Calculated properties

amorphous InGaZnO4 quenched at 3 K/ps, O atom (neighbours Ga at 1.87 Å (which has 4 O), Zn at 1.97 Å (4 O), Zn at 2.00 Å (4 O), In at 2.20 Å (6 O)), pristine, quenched model 7, 1 eV broadening, energies calibrated against the measured ZnO peak by LAK with a full core hole on r2SCAN geometries (remark: such values missed their lab check; a learned potential made the glass) -> onset of the O K-edge absorption (where the cross-section reaches 0.25 Mb) 532.83 eV, centroid of the O K-edge absorption (over 528 to 548 eV) 538.55 eV, peak energy of the O K-edge absorption (1st of 3 peaks) 534.7 eV, peak energy of the O K-edge absorption (2nd of 3 peaks) 537.6 eV, peak energy of the O K-edge absorption (3rd of 3 peaks) 545.4 eV